Within PET-OMat-S (machine-learned potential), fluorite-type CoSi2 (space group Fm-3m) (at 6 GPa) (remark: without LO-TO splitting) is found to have a top zone-centre optical mode of 357 cm-1. Within PBEsol, HgGaSn2O6 (space group R3) (+1% biaxial strain in the (0001) plane) is found to have a strain perpendicular to the (0001) plane of -1.078 %.